| Formula | Case | Theory | Remark | Energy of the transition state less that on the clean surface, both relative to the gas [eV] |
|---|---|---|---|---|
| conversion of adsorbed HCHO to adsorbed HCO plus adsorbed hydrogen on Ru(0001) covered beforehand by 1.3 hfac per nm² | 1.59 nm² cell, hfac: hexafluoroacetylacetonate | optB88-vdW//rev-vdW-DF2 | the same calculation in rev-vdW-DF2 missed its lab check on clean surfaces' barriers; the clean surface's cell may differ in width | -0.08 |
| reaction Rh(EtCp)(chd)* → Rh(cyclo[CH2CHCHCHCHCH])(EtCp)* + H* on Rh(111) precovered with 7.6 O per nm² | 1.57 nm² cell, chd: 1,3-cyclohexadiene | RPBE//rev-vdW-DF2 | the layer has a lower arrangement that the search missed; counts from the reactant's rearranged layer; the top may be too high, as its layer is in a higher form than the reactant's; the search may have missed a lower arrangement of the layer; it binds differently on the clean surface | -0.65 |
| N₂H₄* → 2 NH₂* on Cp-precovered Mo(321) (2.4 Cp/nm²) | 1.67 nm² cell | r2SCAN+rVV10//rev-vdW-DF2 | the same calculation in rev-vdW-DF2 missed its lab check on clean surfaces' barriers; the layer has a lower arrangement that the search missed; the clean surface's cell may differ in width | 0.66 |
| surface reaction IrF$_6$_ads → IrF$_5$_ads + F_ads on Ir(211) with 6.4 × 10¹⁴ cm⁻² of preadsorbed CH$_3$ | 1.09 nm² cell | optB88-vdW//rev-vdW-DF2 | the same calculation in rev-vdW-DF2 missed its lab check on clean surfaces' barriers; it binds differently on the clean surface | 0.70 |
| the reaction Ni(iPr-dad)2* → Ni(CH3CH(CH3)NCHCHNC(CH3)CH3)(iPr-dad)* + H* on Ni/Si-terminated NiSi(111) precovered with 3.9 CH3 per nm² | 1.54 nm² cell, iPr-dad: 1,4-diisopropyl-1,4-diazabutadiene | r2SCAN+rVV10//rev-vdW-DF2 | the same calculation in rev-vdW-DF2 missed its lab check on clean surfaces' barriers; it binds differently on the clean surface | 1.13 |